Simulation summary

regular Si atom (as a self-trapping site) near the interface of SiO2 on Si3N4, 2.4 Å into the amorphous Si3N4 from interface 1, at a site bonded to 4 N, Fermi level at the VBM of amorphous Si3N4
functional: r²SCAN
remark: one site in one model; not checked against measurements
formation energy for charge 0 with the neutral as-built site as zero: 0.00 eV
formation energy for charge -1 with the neutral as-built site as zero: 2.61 eV
formation energy for charge -2 with the neutral as-built site as zero: 6.20 eV

a regular As-As bond near the interface of Al2O3 on As-terminated GaAs(001), 1.5 Å into the GaAs from interface 2, the lower As-terminated (001) face of GaAs against Al2O3, at a site bonded to 1 Al + 1 As + 2 Ga, Fermi level at the VBM of GaAs
functional: r²SCAN
remark: one site in one model; a lower state of another sort isn't counted; not checked against measurements
formation energy for charge 0 with the neutral as-built site as zero: 0.00 eV

regular Hf atom (as a self-trapping site) near the interface of amorphous HfO2 on amorphous InGaZn4O7, 0.6 Å into the amorphous HfO2 from interface 1, at a site bonded to 5 O, Fermi level at the VBM of amorphous InGaZn4O7
functional: r²SCAN
remark: one site in one model; not checked against measurements
formation energy for charge 0 with the neutral as-built site as zero: 0.00 eV

regular Hf atom (as a self-trapping site) near the interface of amorphous HfO2 on amorphous In3GaZn2O8, 2.4 Å into the amorphous HfO2 from interface 1, at a site bonded to 6 O, Fermi level at the VBM of amorphous In3GaZn2O8
functional: HSE
remark: one site in one model; not checked against measurements
formation energy for charge 0 with the neutral as-built site as zero: 0.00 eV